Relaxed structures from a DFT study of interstitial H in amorphous In-Ti oxide (In:Ti = 5:1)

They can include metastable forms and reference structures, such as a clean host or a free molecule. Learned potentials proposed many of the starting structures, and made any amorphous part.

A periodic cell (HIn50O95Ti10, charge -1), relaxed in r2SCAN:
156
Lattice="12.7301 0 0 0 12.7301 0 0 0 12.7301" pbc="T T T"
O 0.744 9.211 0.043
In 1.007 2.346 0.097
O 4.126 3.691 0.288
In 2.696 8.577 0.408
O 12.5 6.204 0.629
O 4.921 8.976 0.613
O 5.671 11.48 0.842
O 8.498 11.05 0.892
Ti 7.187 12.365 0.893
O 12.65 0.837 0.983
O 10.243 4.055 0.969
In 6.687 7.935 1.05
In 12.06 8.129 1.066
O 6.178 1.594 1.218
O 8.357 6.561 1.19
In 4.069 1.857 1.276
In 4.767 5.354 1.428
O 2.876 6.518 1.403
O 0.939 3.87 1.578
In 8.377 4.519 1.74
O 10.306 0.365 1.85
In 10.343 10.928 1.948
In 11.783 4.818 2.003
In 4.057 10.843 2.038
O 3.361 0.068 2.06
O 6.363 4.223 2.321
O 10.649 8.914 2.309
O 2.591 9.467 2.349
O 7.685 9.025 2.543
Ti 12.145 0.416 2.745
O 5.798 6.944 2.743
O 8.665 2.535 2.769
O 12.379 11.355 2.84
O 7.529 12.723 2.754
In 9.059 7.547 3.012
O 2.98 2.647 3.201
O 10.803 6.28 3.2
O 0.619 7.881 3.161
In 6.672 2.197 3.381
Ti 9.213 0.914 3.457
In 2.504 6.657 3.483
O 4.195 5.224 3.615
O 5.267 10.366 3.634
O 0.748 1.229 3.679
In 1.059 9.94 3.69
In 7.323 10.783 3.736
In 0.976 3.343 3.786
O 11.59 3.658 3.778
O 8.291 5.508 3.812
In 2.773 0.62 3.939
O 9.418 11.234 3.905
Ti 6.358 5.446 4.051
O 10.932 0.904 4.261
O 5.043 1.37 4.401
In 5.358 8.386 4.352
O 1.304 5.297 4.504
In 11.886 7.502 4.598
O 2.199 11.41 4.708
In 4.158 3.464 4.769
In 10.116 4.899 4.792
O 3.321 8.025 4.81
O 6.233 3.814 4.895
O 8.271 1.218 4.999
O 9.736 8.018 5.106
O 7.182 9.24 5.218
O 12.316 9.524 5.273
O 6.094 6.642 5.403
In 10.254 10.12 5.454
O 3.03 0.883 6.009
In 11.274 2.077 5.974
O 11.53 6.006 5.99
O 6.614 11.691 6.006
O 0.432 2.999 6.138
In 5.068 0.323 6.273
O 9.973 3.628 6.385
O 3.057 3.755 6.461
In 0.69 5.206 6.526
Ti 2.255 11.597 6.59
In 8.243 0.289 6.824
Ti 6.685 9.915 6.832
In 3.106 7.961 6.879
O 9.055 11.07 6.881
O 8.38 5.936 6.958
O 5.05 9.089 6.953
Ti 9.396 7.629 7.098
O 1.891 9.883 7.114
O 1.076 7.255 7.234
O 10.65 8.996 7.335
O 0.988 12.663 7.332
O 10.31 0.934 7.432
In 1.992 2.084 7.399
O 4.174 6.169 7.377
O 3.902 11.683 7.442
In 6.354 6.306 7.479
O 6.332 1.315 7.606
O 7.82 8.468 7.691
In 12.711 9.129 7.68
O 5.702 4.26 7.916
Ti 3.664 4.564 8.136
In 9.556 4.694 8.178
O 1.63 4.846 8.428
O 10.282 6.711 8.474
Ti 6.34 2.794 8.704
O 6.363 10.567 8.698
O 3.634 2.678 8.814
In 9.965 11.209 8.768
O 8.114 3.173 8.899
In 4.13 10.137 8.943
O 12.022 10.798 8.917
O 8.344 0.04 9.004
O 3.221 8.072 9.014
O 0.803 1.962 9.103
In 0.038 0.034 9.211
In 9.7 1.703 9.385
O 10.831 3.559 9.399
In 1.512 6.901 9.529
O 6.546 6.79 9.613
O 0.013 8.414 9.736
H 2.593 10.835 9.718
In 7.221 8.883 9.827
In 0.206 3.748 9.934
O 3.924 5.061 9.964
O 9.181 9.741 9.95
O 10.886 0.148 10.143
In 6.694 12.2 10.079
In 11.081 7.104 10.387
O 5.806 2.47 10.489
O 12.719 5.756 10.522
In 4.553 6.942 10.613
O 5.065 9.005 10.603
O 4.73 11.824 10.698
O 9.576 5.679 10.837
In 3.739 3.142 10.936
O 0.714 12.025 11.067
In 12.422 10.103 11.175
In 2.734 12.164 11.347
O 6.978 10.566 11.429
O 9.33 1.961 11.545
O 1.762 3.836 11.472
O 2.557 7.078 11.524
In 7.678 6.117 11.59
O 12.003 2.604 11.673
In 10.195 3.868 11.66
O 7.786 8.192 11.84
O 7.33 0.334 11.921
O 10.906 8.519 11.933
In 9.167 9.839 12.016
Ti 5.226 10.287 11.991
In 7.153 2.35 12.112
O 2.89 1.392 12.157
In 10.98 0.616 12.272
O 7.838 4.2 12.382
O 5.663 6.358 12.438
O 10.926 11.169 12.469
O 3.323 10.617 12.555
In 1.598 5.53 12.685

A periodic cell (HIn50O95Ti10, charge -1), relaxed in HSE06:
156
Lattice="12.7301 0 0 0 12.7301 0 0 0 12.7301" pbc="T T T"
O 0.747 9.2 0.014
In 0.986 2.362 0.101
O 4.127 3.687 0.305
In 2.695 8.591 0.417
O 12.536 6.215 0.623
O 4.913 8.977 0.63
O 8.507 11.071 0.853
O 5.681 11.46 0.857
Ti 7.177 12.359 0.883
O 12.616 0.857 0.967
O 10.246 4.072 0.973
In 12.048 8.13 1.003
In 6.665 7.936 1.07
O 6.168 1.588 1.23
O 8.332 6.534 1.183
In 4.065 1.857 1.296
In 4.781 5.347 1.437
O 2.892 6.518 1.409
O 0.938 3.872 1.575
In 8.383 4.49 1.752
O 10.303 0.354 1.861
In 10.343 10.929 1.926
In 11.794 4.835 1.977
O 3.406 0.07 2.111
In 4.07 10.841 2.066
O 10.658 8.914 2.243
O 6.378 4.227 2.323
O 2.566 9.511 2.333
O 7.743 9.011 2.493
Ti 12.128 0.426 2.729
O 7.537 12.688 2.735
O 8.648 2.499 2.772
O 5.82 6.956 2.773
O 12.374 11.381 2.82
In 9.081 7.534 2.988
O 2.989 2.639 3.223
O 10.823 6.305 3.174
O 0.649 7.878 3.196
In 6.67 2.184 3.409
Ti 9.204 0.891 3.454
In 2.515 6.648 3.486
O 0.744 1.235 3.637
O 4.223 5.219 3.603
O 5.305 10.322 3.617
O 11.611 3.699 3.749
In 1.04 9.956 3.674
In 7.355 10.732 3.672
In 0.977 3.339 3.771
O 8.313 5.508 3.799
O 9.43 11.21 3.882
In 2.755 0.623 3.962
Ti 6.372 5.449 4.039
O 10.925 0.941 4.244
O 5.054 1.383 4.45
In 5.367 8.377 4.42
O 1.385 5.252 4.519
In 11.886 7.53 4.589
O 2.174 11.411 4.716
In 4.167 3.477 4.771
In 10.155 4.929 4.758
O 3.334 7.992 4.813
O 6.239 3.825 4.878
O 8.256 1.172 4.982
O 9.737 8.009 5.103
O 7.218 9.281 5.212
O 12.291 9.541 5.23
O 6.116 6.614 5.407
In 10.252 10.112 5.448
O 11.578 6.01 5.946
O 3.021 0.85 6.029
In 11.259 2.103 5.966
O 0.425 2.994 6.123
O 6.609 11.693 6.119
In 5.059 0.323 6.311
O 9.983 3.677 6.347
O 3.099 3.701 6.479
In 0.709 5.212 6.508
Ti 2.248 11.577 6.592
In 8.246 0.294 6.831
O 5.072 9.041 6.841
Ti 6.654 9.903 6.825
In 3.1 7.956 6.874
O 9.182 11.145 6.875
O 8.351 5.971 7
Ti 9.374 7.645 7.106
O 1.856 9.874 7.095
O 1.085 7.251 7.246
O 10.669 8.962 7.321
O 10.259 1.025 7.424
In 1.974 2.079 7.394
O 4.14 6.142 7.369
O 3.889 11.627 7.426
O 1.006 12.637 7.361
In 6.314 6.27 7.485
O 6.309 1.334 7.634
O 7.856 8.537 7.683
In 12.707 9.117 7.699
O 5.679 4.245 7.945
Ti 3.633 4.55 8.148
In 9.547 4.69 8.144
O 1.636 4.843 8.397
O 10.252 6.702 8.478
Ti 6.347 2.801 8.722
O 6.291 10.504 8.713
In 9.969 11.221 8.79
O 3.569 2.693 8.856
O 8.11 3.18 8.889
O 12.013 10.786 8.95
O 8.327 0.033 9.009
O 3.237 8.091 8.991
In 4.092 10.146 9
O 0.738 1.977 9.057
In 0.051 0.026 9.216
In 9.691 1.714 9.384
O 10.799 3.584 9.41
In 1.539 6.91 9.521
O 6.513 6.831 9.58
O 0.031 8.404 9.733
H 2.562 10.828 9.735
In 7.199 8.871 9.837
In 0.19 3.745 9.935
O 3.905 5.077 9.966
O 9.122 9.793 9.956
O 10.893 0.165 10.115
In 6.693 12.154 10.078
In 11.103 7.08 10.361
O 5.797 2.51 10.497
O 0.014 5.757 10.476
In 4.576 6.929 10.631
O 5.022 8.996 10.655
O 4.719 11.821 10.707
O 9.613 5.7 10.924
In 3.73 3.168 10.953
O 0.743 12.017 11.048
In 12.431 10.104 11.156
O 6.942 10.554 11.436
In 2.742 12.181 11.389
O 9.333 1.939 11.545
O 1.752 3.845 11.483
O 2.575 7.086 11.529
O 11.998 2.617 11.663
In 10.178 3.849 11.668
In 7.741 6.129 11.698
O 7.287 0.336 11.917
O 7.778 8.203 11.852
O 10.908 8.524 11.881
In 9.169 9.833 12.008
Ti 5.207 10.281 12.007
In 7.127 2.342 12.117
In 10.979 0.609 12.249
O 2.871 1.402 12.194
O 7.851 4.169 12.389
O 10.933 11.172 12.445
O 5.686 6.348 12.454
O 3.329 10.63 12.573
In 1.628 5.541 12.684

A periodic cell (HIn50O95Ti10, charge -1), relaxed in r2SCAN:
156
Lattice="12.7301 0 0 0 12.7301 0 0 0 12.7301" pbc="T T T"
In 0.916 2.362 0.096
In 1.822 5.384 0.161
O 3.824 3.956 0.391
O 4.911 8.843 0.44
In 2.738 8.57 0.504
O 8.58 11.29 0.603
O 12.69 6.178 0.669
Ti 7.111 12.392 0.715
O 5.752 11.295 0.833
O 12.714 0.722 0.888
In 12.17 8.102 1.039
O 10.274 4.02 1.054
In 6.714 7.98 1.099
O 6.065 1.665 1.216
O 8.389 6.549 1.215
In 3.985 2.072 1.347
O 0.972 3.812 1.636
In 4.8 5.453 1.59
O 2.923 6.59 1.558
O 10.35 0.384 1.799
In 8.391 4.494 1.787
In 10.34 10.939 1.876
In 11.83 4.845 2.021
In 4.047 10.959 2.039
O 3.436 0.196 2.086
O 10.693 8.938 2.152
O 7.905 9.154 2.322
O 6.353 4.226 2.355
O 2.581 9.591 2.35
O 7.506 0.004 2.6
Ti 12.193 0.406 2.694
O 8.644 2.5 2.78
O 5.874 7.024 2.818
O 12.383 11.358 2.796
In 9.181 7.575 2.951
O 10.905 6.302 3.231
O 0.642 7.928 3.176
O 3.027 2.726 3.313
Ti 9.231 0.867 3.42
In 6.659 2.154 3.396
In 7.318 10.788 3.54
O 0.81 1.226 3.578
In 2.431 6.627 3.613
O 5.284 10.338 3.564
O 4.208 5.289 3.741
In 1.051 9.983 3.716
O 11.59 3.647 3.775
O 8.34 5.502 3.795
O 9.399 11.3 3.813
In 0.968 3.341 3.895
In 2.84 0.682 3.995
Ti 6.44 5.475 4.116
O 10.954 0.878 4.215
O 5.078 1.381 4.544
In 5.324 8.425 4.482
O 1.116 5.337 4.604
In 12.006 7.494 4.715
O 2.223 11.478 4.686
In 10.108 4.837 4.768
O 3.287 8.062 4.815
In 4.24 3.505 4.873
O 6.315 3.818 4.919
O 8.269 1.134 4.968
O 9.746 8.055 4.981
O 7.265 9.325 5.076
O 12.237 9.631 5.213
In 10.187 10.075 5.348
O 6.182 6.678 5.423
In 11.358 1.952 5.987
O 0.508 2.88 6.038
O 3.049 0.903 6.095
O 11.153 6.131 6.093
O 6.63 11.74 6.119
O 10.022 3.486 6.331
In 5.048 0.283 6.435
O 3.089 3.855 6.508
O 0.804 7.408 6.555
Ti 2.173 11.65 6.57
In 0.435 5.263 6.677
In 8.35 0.18 6.766
In 2.92 7.899 6.833
O 5.129 9.146 6.764
Ti 6.847 9.853 6.759
O 9.02 10.915 6.846
O 8.401 5.764 6.885
Ti 9.58 7.396 7.017
O 1.779 9.949 6.982
O 10.637 8.86 7.312
O 0.876 12.722 7.251
In 2.008 2.161 7.431
O 10.352 0.823 7.451
O 4.353 6.407 7.472
In 6.487 6.358 7.524
O 3.78 11.645 7.535
O 7.821 8.298 7.59
In 12.687 9.135 7.618
O 5.702 4.285 7.878
H 12.321 4.383 8.026
O 5.987 1.092 8.147
In 9.509 4.496 8.102
Ti 3.68 4.784 8.108
O 1.935 5.498 8.26
O 10.179 6.554 8.552
O 6.426 10.465 8.62
In 4.272 9.997 8.739
In 9.94 11.109 8.741
O 3.54 2.846 8.846
Ti 6.17 2.834 8.809
O 7.992 2.999 8.857
O 2.912 8.391 8.863
O 11.977 10.772 8.87
O 8.346 12.628 8.938
In 12.712 0.042 9.14
O 0.751 1.994 9.107
In 9.569 1.568 9.46
O 10.567 3.446 9.563
O 0.047 8.368 9.649
O 6.703 6.722 9.743
In 1.632 6.952 9.809
In 7.275 8.829 9.796
In 6.479 12.239 9.829
In 12.708 3.727 9.935
O 9.214 9.642 9.946
O 3.939 5.164 9.999
O 10.896 0.112 10.189
In 11.126 7.049 10.355
O 4.463 11.568 10.399
O 0.013 5.735 10.452
O 5.046 8.875 10.475
O 5.685 2.827 10.61
O 0.999 11.785 10.709
In 4.765 6.831 10.845
In 3.606 3.274 10.937
O 9.723 5.702 11.092
In 12.487 10.05 11.1
O 6.846 10.621 11.272
O 1.627 3.841 11.448
In 2.787 12.277 11.497
O 6.826 0.405 11.732
O 9.191 1.8 11.654
O 11.902 2.551 11.697
In 7.838 6.168 11.72
O 2.711 7.019 11.652
In 10.076 3.763 11.757
O 7.784 8.275 11.901
O 11.001 8.484 11.888
Ti 5.189 10.201 11.878
In 9.275 9.782 12.006
In 7.049 2.39 12.133
O 2.903 1.498 12.203
In 10.911 0.562 12.313
O 7.907 4.17 12.412
O 11.048 11.114 12.435
O 5.811 6.283 12.587
O 3.38 10.688 12.618
O 0.836 9.158 12.678

A periodic cell (HIn50O95Ti10, charge -1), relaxed in HSE06:
156
Lattice="12.7301 0 0 0 12.7301 0 0 0 12.7301" pbc="T T T"
In 0.867 2.374 0.107
In 1.862 5.371 0.219
O 3.723 4.031 0.444
O 4.892 8.795 0.407
Ti 7.229 12.013 0.427
O 8.722 10.988 0.524
In 2.762 8.576 0.578
O 12.712 6.125 0.658
O 12.689 0.72 0.851
O 5.732 11.207 0.902
O 10.269 4.017 1.052
In 6.696 7.935 1.07
In 12.248 8.045 1.059
O 8.39 6.538 1.171
O 5.85 1.898 1.388
In 3.818 2.131 1.439
In 4.783 5.491 1.61
O 2.905 6.617 1.622
O 10.342 0.327 1.683
O 0.943 3.778 1.674
In 8.397 4.51 1.774
In 10.439 10.903 1.818
In 11.818 4.83 2.021
O 10.644 8.88 1.954
In 4.039 11.024 2.12
O 3.385 0.225 2.194
O 7.845 9.05 2.344
O 7.609 12.595 2.253
O 6.383 4.369 2.367
O 2.605 9.626 2.404
Ti 12.165 0.415 2.646
O 8.542 2.449 2.658
O 5.826 7.062 2.822
O 12.392 11.372 2.753
In 9.198 7.557 2.907
Ti 9.139 0.806 3.208
O 10.939 6.324 3.211
O 0.639 7.956 3.179
In 6.603 2.244 3.434
O 2.977 2.739 3.409
In 7.347 10.764 3.39
O 0.766 1.223 3.523
O 5.312 10.382 3.607
In 2.448 6.652 3.676
In 1.036 10.019 3.72
O 9.418 11.242 3.712
O 11.567 3.684 3.808
O 4.209 5.301 3.765
O 8.356 5.534 3.768
In 0.936 3.345 3.921
In 2.767 0.701 4.088
O 10.862 0.911 4.063
Ti 6.44 5.543 4.085
O 1.143 5.333 4.636
In 5.346 8.498 4.551
O 5.076 1.461 4.661
In 11.983 7.551 4.717
O 2.196 11.479 4.737
O 8.162 0.972 4.765
In 10.099 4.91 4.767
In 4.234 3.551 4.919
O 6.306 3.894 4.908
O 3.327 8.033 4.909
O 9.745 8.06 4.939
O 7.332 9.509 5.106
O 12.19 9.679 5.155
In 10.136 10.074 5.309
O 6.258 6.761 5.387
In 11.283 1.996 5.831
O 0.487 2.737 5.968
O 11.139 6.167 6.09
O 3.03 0.89 6.166
O 9.972 3.518 6.271
O 6.625 11.838 6.363
O 3.078 3.849 6.549
O 0.747 7.479 6.475
In 5.031 0.362 6.55
Ti 2.194 11.602 6.62
In 8.42 0.188 6.66
In 0.435 5.366 6.672
O 5.233 9.212 6.773
Ti 6.905 9.934 6.792
O 8.398 5.767 6.885
In 2.877 7.793 6.903
O 9.094 10.942 6.859
Ti 9.587 7.406 7.027
O 1.788 9.918 7.041
O 10.28 0.92 7.339
O 10.66 8.818 7.278
O 0.898 12.636 7.294
In 1.942 2.172 7.426
O 4.44 6.387 7.436
In 6.515 6.381 7.503
O 7.857 8.313 7.588
In 12.679 9.148 7.635
O 3.797 11.627 7.569
H 12.475 4.309 7.92
O 5.663 4.259 7.962
In 9.491 4.479 8.068
Ti 3.695 4.798 8.111
O 2.039 5.759 8.095
O 5.848 1.153 8.342
O 10.158 6.538 8.549
In 4.336 9.99 8.746
O 6.482 10.443 8.723
In 9.923 11.149 8.796
Ti 6.178 2.87 8.938
O 3.377 2.961 8.901
O 7.98 3.028 8.884
O 3.03 8.372 8.895
O 11.953 10.731 8.9
O 8.329 12.662 8.909
O 0.712 1.95 9.096
In 0.022 12.708 9.154
In 9.549 1.579 9.433
O 10.575 3.44 9.505
O 0.124 8.335 9.634
O 6.705 6.703 9.739
In 1.71 6.942 9.842
In 7.309 8.786 9.8
In 6.48 12.262 9.837
In 12.685 3.649 9.958
O 3.853 5.245 10.003
O 9.196 9.666 9.964
O 10.898 0.117 10.098
O 0.072 5.673 10.288
In 11.184 6.935 10.311
O 4.476 11.565 10.441
O 5.136 8.911 10.518
O 5.639 2.898 10.721
O 1.069 11.739 10.688
In 4.776 6.87 10.855
In 3.562 3.34 10.971
O 9.74 5.644 11.105
In 12.58 9.992 11.087
O 1.586 3.847 11.489
O 6.835 10.763 11.479
In 2.808 12.301 11.523
O 9.215 1.738 11.625
O 11.881 2.539 11.678
In 7.841 6.117 11.701
O 2.722 7.026 11.704
O 6.816 0.453 11.768
In 10.026 3.692 11.763
O 11.139 8.353 11.826
O 7.8 8.231 11.863
Ti 5.144 10.221 11.934
In 9.455 9.543 11.996
In 10.92 0.504 12.238
O 2.865 1.516 12.247
In 6.896 2.387 12.346
O 11.155 11.064 12.347
O 7.899 4.11 12.413
O 5.813 6.253 12.572
O 0.879 9.143 12.72
O 3.39 10.726 12.67
